Simulation summary

According to PBEsol on rescaled r2SCAN geometries, hafnium nitride in Fm-3m, cubic (remark: not checked against measurements) has a bulk ballistic G/A along [100] (T = 300 K) of 1.08 ×10¹⁵ S/m². At the PBEsol on rescaled r2SCAN geometries level, tantalum nitride in Fm-3m, cubic (remark: not checked against measurements) shows a bulk ballistic G/A along [110] (T = 300 K) of 1.67 ×10¹⁵ S/m². At the PBEsol + non-self-consistent spin-orbit coupling on rescaled r2SCAN geometries level, the Os-Al compound OsAl in Pm-3m, cubic (remark: not checked against measurements) shows a bulk ballistic G/A along [010] (T = 300 K) of 1.21 ×10¹⁵ S/m². At the r2SCAN meta-GGA level, the Ru-Al compound Ru2Al3 in I4/mmm, tetragonal (remark: not checked against measurements) shows a bulk ballistic G/A along [010] (T = 300 K) of 0.488 ×10¹⁵ S/m². At the r2SCAN meta-GGA level, the Cu-Al compound Cu2Al3 in P-3m1, trigonal (remark: not checked against measurements) shows a bulk ballistic G/A along [10-10] (T = 300 K) of 0.558 ×10¹⁵ S/m². At the RPBE on rescaled r2SCAN geometries level, triniobium aluminide in Pm-3n, cubic (remark: not checked against measurements) shows a bulk ballistic G/A along [111] (T = 300 K) of 1.01 ×10¹⁵ S/m². According to RPBE on rescaled r2SCAN geometries, rhenium in P6_3/mmc, hexagonal (remark: not checked against measurements) has a bulk ballistic G/A along [11-2-3] (T = 300 K) of 1.38 ×10¹⁵ S/m². According to PBEsol on rescaled r2SCAN geometries, diplatinum silicide in I4/mmm, tetragonal (remark: not checked against measurements) has a bulk ballistic G/A along [1-10] (T = 300 K) of 0.541 ×10¹⁵ S/m².